{"formula": "(110)-oriented silicon with hydrogen surface termination outside the reaction site", "case": "band of the symmetric Si-Cl stretch of Cl bonded to Si (mixed with the Si-Si stretch of Si bonded to three Cl and Si; one mode per cell) at the reacting site after the step SiHCl3(g) → SiCl3* + H* (at two bonded surface atoms (bare Si and bare Si)), supercell cross-section 1.3 nm²", "xc": "r²SCAN+rVV10", "remark": "the product may have lower forms", "harmonic frequency [1/cm]": 526, "harmonic band position after H → D exchange [1/cm]": 528}
{"formula": "the reaction Ta((CH3)3CNH)(NH3)* → Ta(NH3)* + (CH3)3CNH* on N-terminated ε-TaN(10-11)", "xc": "harmonic transition-state theory on optB88-vdW//rev-vdW-DF2", "remark": "the same calculation in rev-vdW-DF2 missed its lab check on barriers", "log10 of the forward rate constant in s⁻¹ at 200 °C": 3.7, "log10 of the forward rate constant in s⁻¹ at 300 °C": 5.4, "log10 of the forward rate constant in s⁻¹ at 400 °C": 6.6, "lg(k_rev/s⁻¹) at 300 °C, site-normalised, unit coverages": 5.0}
{"formula": "gaseous MoOBr", "case": "name: bromooxomolybdenum", "xc": "CCSD(T)//ωB97X-D3(BJ)", "remark": "not checked against measurements; a ground state's spin is unsure", "adiabatic electron affinity (AEA) [eV]": 1.55, "VDE (anion) [eV]": 1.55}
{"formula": "amorphous phase of In-Ga-Zn-O with 1:1:2 cation stoichiometry", "case": "O atom (bonded to 1 In, 1 Ga and 1 Zn; 2.94 Å from the defect) at interstitial H (charge -1; as H on metal; nearest metals Zn at 1.7 Å, In at 1.9 Å, Ga at 2.9 Å, Zn at 3.4 Å and Zn at 3.5 Å)", "xc": "HSE06 on r²SCAN geometries", "remark": "such values missed their lab check; a learned potential made the glass; usually not the lowest form at this charge", "¹⁷O C_Q [MHz]": 5.50}
{"formula": "c-CCCCHCHCH/Mo(321)", "xc": "rev-vdW-DF2", "Bader charge on the adsorbate (net) [e]": -1.95, "work function change upon adsorption at one adsorbate per 1.11 nm² [eV]": -0.33, "largest harmonic frequency of the adsorbed species [1/cm]": 3067}
{"formula": "borophosphosilicate glass with three B and two P to 14 Si (modelled as Si28B6P4O75)", "case": "one Ne atom", "xc": "rev-vdW-DF2 on r²SCAN+rVV10 geometries", "remark": "not checked against measurements; the glass is a bond-switching model; in some cells the top is approximate, as no saddle converged", "permeation energy barrier ΔE_perm (top of the easiest pathway through the glass, with the free gas as zero), median value for 5 cells [eV]": 0.38, "median diffusion activation energy E_D (5 cells, maximum along the most favourable pathway through the glass, measured from the most stable site) [eV]": 0.49}
{"formula": "aqueous reaction of H₃PO₄ with Si(OH)₃–NHSiF₃ (a molecular model of silicon nitride) to cleave the Si–N linkage", "case": "1 M etchant, 3 more waters treated explicitly, associative channel", "xc": "ωB97M-V/SMD//B3LYP-D4", "remark": "this method missed its lab check; ωB97M-V's Si-N barriers are far below those from measured etch rates", "overall free-energy barrier ΔG‡ (25 °C, largest climb from the reactants or any earlier minimum) [kJ/mol]": 69.7, "log10 of the per-bond transition state theory rate in s⁻¹ at 25 °C in 1 M etchant": 0.6, "Eyring log(k_2/M⁻¹ s⁻¹) per bond at 25 °C and infinite dilution": 0.6}
{"formula": "bare wurtzite ZnO(10-10)", "case": "ordered monolayer of the phosphonic acid C8H19O3P (R-PO(OH)2 → RPO3H* + H*, R = octyl, H* on a surface anion), 2.98 molecules/nm², 1 per cell", "xc": "optB88-vdW on rev-vdW-DF2 geometries", "remark": "not checked against measurements", "reaction energy per molecule relative to the uncoated surface and gas-phase molecules (negative = favorable) [eV]": -4.16}
{"formula": "*HCO → *CH + *O over Ir(111)", "xc": "optB88-vdW//rev-vdW-DF2", "remark": "the same calculation in rev-vdW-DF2 missed its lab check", "activation barrier relative to the adsorbed reactant [eV]": 1.48}
{"formula": "gas-phase dissociation AlH2(nBu) → AlH2 + nBu", "xc": "B2GP-PLYP-D3(BJ)//ωB97X-D3(BJ)", "remark": "not checked against measurements", "bond dissociation energy (BDE) at 0 K [eV]": 3.25}
{"formula": "amorphous InGaZnO₄ generated with a cooling rate of 3 K/ps", "case": "O atom (of a hydroxyl; neighbours Zn at 2.02 Å (which has 4 O), Ga at 2.16 Å (5 O), In at 2.32 Å (6 O); H at 0.991 Å; 0.99 Å from the defect) at interstitial H (charge +1; as a hydroxyl; nearest metals Zn at 2.4 Å, Zn at 2.5 Å, In at 2.6 Å, Ga at 2.9 Å and In at 3.0 Å)", "xc": "r²SCAN ΔSCF", "remark": "a learned potential made the glass; includes a lasting rearrangement of the glass; without the cell's charged background, about 0.2 eV higher per unit of positive charge", "O 1s chemical shift in binding energy, referenced to the average of all O sites in the defect-free film [eV]": 1.10}
{"formula": "bare monoclinic HfO2(-111)", "case": "C atom (bonded to 2 H, C and S) of intact adsorbed EtSH, coverage 0.76 per nm²", "xc": "r²SCAN ΔSCF on r²SCAN+rVV10 geometries", "remark": "not checked against measurements; at best metastable, as a reacted form is lower", "core-level C 1s binding-energy shift (relative to C bonded to 2 H, C and S in gaseous EtSH) [eV]": -0.60, "initial-state part of the C 1s shift (relative to C bonded to 2 H, C and S in gaseous EtSH) [eV]": 0.83, "final-state (screening) part of the C 1s shift (relative to C bonded to 2 H, C and S in gaseous EtSH) [eV]": -1.43}
{"formula": "reactant complex (RC) for the abstraction MoO₂F₂(g) + H(g) → MoO₂F(g) + HF(g)", "case": "spin doublet", "xc": "PW6B95-D3(BJ)//ωB97X-D3(BJ)", "remark": "not checked against measurements", "H(298 K) − ΣH(free reactants, 298 K) [kJ/mol]": -0.6}
{"formula": "beta-Ga2O3", "sg": "C2/m", "case": "As on O's site, charge +2, spin 1/2, on the O site with 3 Ga at a mean 1.91 Å, about C1 symmetry, nucleus: O with 4 Ga at 1.89 to 2.14 Å, 3.03 Å from the atom with the most spin", "xc": "HSE06", "remark": "this charge is never the stable one", "isotropic part of the ¹⁷O hyperfine tensor [MHz]": -16.5, "anisotropic ¹⁷O hyperfine coupling constant b (A∥ = a + 2b) [MHz]": -5.51, "nuclear quadrupole coupling constant of ¹⁷O [MHz]": -2.67, "quadrupolar asymmetry parameter η_Q": 0.20, "atomic spin population (Voronoi partitioning) [electrons]": 0.035, "atomic s spin population ρ_s (PAW sphere) [electrons]": 0.002}
{"formula": "gas-phase reaction SiH3OCH(CH3)2 → SiHOCH(CH3)2 + H2", "xc": "optB88-vdW//PBE0-D3(BJ)", "remark": "not checked against measurements", "molar enthalpy of reaction at 298 K [kJ/mol]": 159.6}
{"formula": "a-Si₃N₄ with an areal density of 4.3 per nm² for NH₂ and 4.3 per nm² for NH", "case": "reaction N-[C3H7Cl2Si]* + HfCl4 → N-HfCl3* + [C3H7Cl2Si]Cl at a full inhibitor layer of trichloro(propyl)silane (bound by Si(nPr)Cl3 + H* → SiC3H7Cl2* + HCl; 2.6 per nm²), less one molecule per cell,, 1.16 nm² surface unit cell, gas-phase pressure of 10 Pa", "xc": "transition-state theory on ωB97M-V//r²SCAN+rVV10", "remark": "not checked against measurements; its edge-sharing tetrahedra may be unusually reactive; one patch of a glass that a learned potential made; the slab has a lower form; with estimated vibrations", "log10 of the rate coefficient for desorption of the gaseous product in s⁻¹ at 250 °C": 13.0}
{"formula": "polar orthorhombic (Pca21) Hf0.5Zr0.5O2 with Ca on 3.12% of the cation sites, compensating vacancies on 1.56% of the O sites and uncompensated vacancies on 1.56% of the O sites", "case": "stress-free, one quasi-random Zr16Hf15CaO62 cell, lowest unconstrained path found for polarization reversal in 32 formula units", "xc": "r²SCAN+rVV10", "remark": "not checked against measurements; the saddle is unconfirmed; a path that begins at a vacancy wasn't tried", "transition-state energy for polarization switching, relative to the initial polar state [meV per formula unit]": 43.3}
{"formula": "atomic N adsorbed on GaN(0001), with OH on three in four of the top Ga atoms and H2O on the rest", "case": "coverage 0.95 per nm²", "xc": "r²SCAN+rVV10", "remark": "the slab has an unscreened polarization field; the surface is metastable, as it has a lower form; at best metastable, as a reacted form is lower in r2SCAN+rVV10; a bond of the surface opens", "Bader charge on the adsorbate (net, positive for electron loss) [e]": -0.80, "shift in the local vacuum level above the surface upon adsorption [eV]": 0.04, "absolute Hirshfeld spin moment of the adsorbate [μB]": 0.53}
{"formula": "1,3-dimethylimidazol-2-ylidene adsorbed on W(110), with half a layer of O in threefold hollows (2×1)", "case": "associative (non-dissociative) adsorption at 0.88 nm⁻²", "xc": "r²SCAN+rVV10", "surface deformation energy [eV]": 0.54, "adsorbate deformation energy [eV]": 0.29, "interaction energy between the distorted adsorbate and distorted surface [eV]": -2.76, "nonlocal vdW term of the adsorption energy [eV]": -0.62}
{"formula": "Ru(0001) with 4.0 Cl per nm² on its terrace", "case": "etch step *RuO + *Cl → RuOCl(g) (the Ru is an adatom, and takes Cl from the terrace), 1.01 nm² cell", "xc": "rev-vdW-DF2//r²SCAN+rVV10", "remark": "not checked against measurements; a structure isn't fully relaxed; its electronic state is in doubt; the open-shell product is less sure; the product is barely a minimum", "E_des(product) [eV]": 4.81}
{"formula": "Ni2Si", "sg": "Pnma", "case": "Ni vacancy, the 4c Ni site whose nearest neighbor is Si at 2.32 Å", "xc": "PBEsol + dilute-defect thermodynamics", "remark": "not checked against measurements", "effective defect formation energy in the stoichiometric compound at low temperature [eV]": 1.00}
{"formula": "the reaction CH3C(C)CCH2* → CH3CC* + CH2C* on Ru/Si-terminated CsCl-type RuSi(110)", "xc": "r²SCAN+rVV10//rev-vdW-DF2", "remark": "not checked against measurements", "reaction energy E_rxn, non-interacting separate adsorbates [eV]": 0.47}
{"formula": "bare TiN(100) surface", "case": "reaction [C2H6N]* + Ru(tmm)(CO)3 → [C2H6N]Ru(tmm)(CO)2* + CO (Ru(tmm)(CO)3 = tricarbonyl(trimethylenemethane)ruthenium) at a full inhibitor layer of bis(dimethylamino)dimethylsilane (bound by SiMe2(NMe2)2 → SiC4H12N* + C2H6N*; 1.1 per nm²), simulation cell cross-section 1.78 nm²", "xc": "optB88-vdW//r²SCAN+rVV10", "remark": "not checked against measurements; its electronic state is in doubt", "E_TS − E(separated reactants) [eV]": 0.74, "E_a from the adsorbed state [eV]": 1.59}
{"formula": "ceria (CeO₂)", "sg": "Fm-3m, #225", "case": "point defect Nᵢ", "xc": "HSE06", "N–O nearest-neighbour bond length for charge +3 [angstrom]": 1.26, "N–O nearest-neighbour bond length for charge +2 [angstrom]": 1.34, "N–O nearest-neighbour bond length for charge +1 [angstrom]": 1.42, "N–O nearest-neighbour bond length for charge -1 [angstrom]": 1.37}
{"formula": "tetragonal P42/nmc phase of Hf₀.₅Zr₀.₅O₂ with Gd (6.25% of cation sites) and Ce (3.12% of cation sites), charge-balanced by vacancies on 1.56% of the O sublattice", "case": "fully relaxed, single Zr₁₅Hf₁₄Gd₂CeO₆₃ SQS", "xc": "HSE06", "remark": "not checked against measurements", "pseudocubic short-axis length [angstrom]": 5.106, "middle pseudocubic lattice parameter [angstrom]": 5.121, "largest pseudocubic lattice parameter [angstrom]": 5.181}
{"formula": "amorphous In-Ga-Zn oxide (In:Ga:Zn = 2:2:1)", "case": "Ga atom (bonded to 5 O; 3.82 Å from the defect) at interstitial H (charge -1; as H on metal; nearest metals Zn at 1.6 Å, In at 1.9 Å, In at 3.0 Å, Zn at 3.3 Å and Zn at 3.3 Å)", "xc": "r2SCAN", "remark": "such values missed their lab check; a learned potential made the glass; usually not the lowest form at this charge; includes a lasting rearrangement of the glass", "⁷¹Ga quadrupolar coupling constant C_Q [MHz]": -9.8, "η_Q": 0.67}
{"formula": "Rh", "sg": "Fm-3m, #225", "case": "unsupported (111) film with a thickness of 0.66 nm, made, 3 monolayers", "xc": "r2SCAN", "remark": "this method missed its lab check on elements' work functions", "work function [eV]": 5.02}
{"formula": "the gas-phase reaction Zr(vinyl)(NMe2)3 → ZrH(NMe2)3 + C2H2", "xc": "transition-state theory on ωB97M-V//PBE0-D3(BJ)", "remark": "not checked against measurements", "log10 of the high-pressure-limit rate constant in s⁻¹ at 200 °C": -7.8, "log10 of the high-pressure-limit rate constant in s⁻¹ at 300 °C": -4.1, "log10 of the high-pressure-limit rate constant in s⁻¹ at 400 °C": -1.4}
{"formula": "charge-compensated La/Al co-doped polar orthorhombic ZrO₂ (Pca2_1) with La on 3.12% and Al on 3.12% of cation sites and vacancies on 1.56% of O sites", "case": "σ = 0, Zr₃₀LaAlO₆₃ SQS (one configuration), homogeneous P reversal through Pbcm, O anions traversing the metal planes", "xc": "r²SCAN+rVV10", "remark": "this method missed its lab check; real films switch at far lower fields", "forward intrinsic coercive field (maximum-slope estimate from the switching path) [MV/cm]": 15.4, "intrinsic coercive field from max. dE/dP along the path, backward switching [MV/cm]": 12.6}
{"formula": "gaseous HfBr4", "case": "name: hafnium tetrabromide", "xc": "ωB97M-V without VV10//ωB97X-D3(BJ)", "magnitude of the dipole moment [D]": 0.01}
{"formula": "a-TiO₂ with an OH site density of 4.1 sites/nm²", "case": "MoO2Br2 adsorbed, simulation cell cross-section 1.46 nm²", "xc": "HSE06-D3(BJ)//r²SCAN+rVV10", "remark": "not checked against measurements; one patch of a glass that a learned potential made", "adsorption energy for molecular (undissociated) adsorption, negative if favorable [eV]": -1.32}
{"formula": "gas-phase dissociative electron attachment e⁻ + MgCl(OtBu) → Mg(OtBu)⁻ + Cl", "xc": "PBE0-D3(BJ)//ωB97X-D3(BJ)", "remark": "not checked against measurements", "0 K thermochemical limit for the reaction [eV]": 3.44}